DFT results

Mo(110) (clean surface), MoCl5 adsorbed on a full inhibitor layer of bis(dimethylamino)dimethylsilane (bound by SiMe2(NMe2)2 → SiC6H17N2* + ½ H2; 2.0 per nm²), less one molecule per cell,, slab cell with a surface area of 1.54 nm² by r2SCAN+rVV10 (remark: the inhibitors move aside, over an unknown barrier) -> shortest distance from the molecule's Cl to the surface's Mo 2.52 Å, shortest distance from the molecule's Mo to the surface's Mo 2.57 Å, height of the precursor's Mo above the undisturbed layer's top heavy atom -2.6 Å, net Bader charge of the adsorbed molecule -2.18 e